## NbPtSe3Te (P3m1, no. 156)
HISS results
calculated band-gap energy: 0.0 eV

## Sc2AsS (R-3m)
optB88-vdW results
calculated band-gap energy: 0.0 eV